r2SCAN+rVV10 gives strontium silver bismuth arsenide (Sr2Ag2BiAs) in Pmmn a density of 6.92 g/cm³, an energy above competing phases of 16 meV/atom, a cohesive energy of 3.43 eV/atom and a states at Fermi level of 0.00 per eV per atom. r2SCAN meta-GGA predicts that KLaRuH6 in F-43m has a calculated band gap of 2.4 eV. DFT (PBEsol) gives magnesium cobalt nitride (MgCoN) in Pnma a shear modulus of 69 GPa and a Young's modulus of 181 GPa. r2SCAN meta-GGA predicts that yttrium scandium hydride (Y2ScH6) in I4/mmm has a calculated band gap of 0.0 eV. r2SCAN+rVV10 gives gold chromium tin telluride (AuCrSnTe5) in P21/m a volume of 30 Å³ per atom. r2SCAN meta-GGA predicts that Nb2Cu2B in C2/m has a volume of 13 Å³ per atom. r2SCAN+rVV10 gives ruthenium tantalum oxide (RuTa2O7) in P1 a largest atomic moment of 1.05 μB, a magnetisation of 0.00 T and a lead of parallel spins over the best other order of -22 meV per magnetic atom. r2SCAN meta-GGA gives BaPdAl2O5 in Ama2 a calculated band gap of 1.7 eV. r2SCAN+rVV10 predicts that titanium tantalum oxide (TiTa2O7) in Pnma has a volume of 11 Å³ per atom. r2SCAN meta-GGA gives ScOsO4 in P21/c an energy of formation of -2.3 eV per atom. r2SCAN meta-GGA predicts that calcium palladium carbide (CaPd5C3) in P-3 has a density of 7.97 g/cm³, an energy above competing phases of 64 meV/atom, a cohesive energy of 5.24 eV/atom and a states at Fermi level of 0.69 per eV per atom. r2SCAN meta-GGA gives molybdenum monoboride in P-6m2 a density of 7.81 g/cm³, a cohesive energy of 5.82 eV/atom and a states at Fermi level of 0.853 per eV per atom. When MoB (α, tetragonal, I41/amd) is measured, the density is 8.77 g/cm³.